Formula, Case, Method, 7th shortest Co–O interatomic distance [Å], k_stretch(Co–O) for the 7th nearest O [eV/Å²]
monoclinic HfO2, "cobalt atom occupying a hafnium lattice site (Co(Hf)), defect charge -2, spin magnetic moment 3 μB", HSE06, 2.43, -1.4